DFT results

Within MACE-MPA-0 (machine-learned potential), HfAgCu4 (F-43m) is found to have a formation energy from the elements of -0.14 eV atom⁻¹.
Within HSE06, CdZn7S6Se2 (P3m1) (remark: doubtful: it includes the strain energy of another functional's geometry) is found to have a formation energy from the elements of -0.91 eV atom⁻¹.
MnFe2Pt3 (P2/m) was studied in r²SCAN (remark: not the ground state), where its formation energy from the elements equals -0.43 eV atom⁻¹.
VCo (Pm-3m) was studied in LAK, where its formation energy from the elements equals -0.17 eV atom⁻¹.